{"compound": "Ac2Ni8In2H", "space_group": "C2", "system": "no spin", "method": "r²SCAN", "density [g/cm³]": 9.53, "cohesive energy [eV/atom]": 4.17, "states at Fermi level [per eV per atom]": 0.553}
{"compound": "zinc-doped GaSb with a dopant concentration of 10^18.6 cm⁻³, annealed at 400 °C after growth at 675 °C, an anion share of 0.85 and a hydrogen partial pressure of 10^−3 bar", "method": "VASP (PBEsol with hybrid band edges)", "log10 of the holes per cm³": 18.63, "acceptor level [eV]": 0.0107, "supersaturation [eV]": -0.825}
{"compound": "Ge grown at 650 °C and doped with Ga to 10^20.27 cm⁻³", "method": "VASP (PBEsol with hybrid band edges)", "remark": "in holes, at the solubility limit", "log10 of the doping limit per cm³": 20.44}
{"compound": "Cd₂Cl₇Rb₃", "space_group": "I4/mmm", "method": "r2SCAN+rVV10", "volume [Å³/atom]": 29.4}